Computed values

- Sc2O3 (No. 148), at 4 GPa: LAK (remark: doubtful: it includes the strain energy of another functional's geometry) enthalpy difference with respect to the R-3c structure 84.65 meV per atom